We ran r²SCAN on CsCd4P3 (space group P4/mmm) and found that its density is 5.32 g/cm³, its energy above competing phases is -1 meV/atom and its cohesive energy is 2.19 eV/atom.

When YPd2Al3 (space group P6/mmm) is calculated with r²SCAN, the phonon-limited resistivity at 300 K along the best direction in r2SCAN is 10.75 μΩ cm, the ratio of the highest to the lowest resistivity by direction in r2SCAN is 1.6, the phonon-limited resistivity at 77 K by Ziman's formula in r2SCAN is 2.22 μΩ cm, the rise of the phonon-limited resistivity with temperature at 300 K is 0.37 % per K, the Drude lifetime of the electrons at 300 K in r2SCAN is 11.5 fs and the plasma energy in r2SCAN is 5.45 eV.

We ran r²SCAN on Pa3Ru3Ga8 (space group Immm) and found that its spin polarisation of the current, negative for the minority spin is -12 %, its lowest plasma frequency of any direction is 1.48 eV, its highest plasma frequency of any direction is 2.59 eV, its resistivity times mean free path is 30.2 10⁻¹⁶ Ω m², its resistivity times mean free path, along the best axis is 23.5 10⁻¹⁶ Ω m² and its resistivity times mean free path, along the worst axis is 56.1 10⁻¹⁶ Ω m².

When AgZnScS3 (space group R3m) is calculated with r²SCAN, the formation energy is -1.3 eV/atom.

We ran r²SCAN on KLi2P2 (space group I4/mmm) and found that its net magnetic moment is 0.0 μB/atom.

When TaVC2 (space group R-3m) is calculated with GGA-PBEsol, the net magnetic moment is 0.0 μB/atom.

When ilmenite-type ZnGeO3 (space group R-3) is calculated with HSE, the calculated least direct gap is 4.62 eV.

We ran r2SCAN+rVV10, from the Fermi surface on InTa2S4 (space group R-3m) and found that its mean plasma frequency is 3.39 eV.